A neutral V_{Au} center (5-fold site) in La₂IrAu₃Ga₄ (P4̄m2) (30-atom cell, chemical potentials of the pure elements) was studied in vdW-DF-cx (remark: doubtful: it includes the strain energy of another functional's geometry), where its defect formation energy equals 1.7 eV.
Within PET-OMAD-S (machine-learned potential), a neutral C_{B} center in YRhBC (P4/nmm) (32-atom cell, chemical potentials of the pure elements) is found to have a defect formation energy of 0.8 eV.